When MoNiSi [F-43m] is calculated with DFT (r2SCAN), the DOS near E_F (about ±0.2 eV) is 0.442 states/eV per atom, the average Fermi velocity is 1.764 10⁵ m/s, the spin polarization near the Fermi level is 35.85 % and the highest spin moment of any atom is 1.401 μ_B.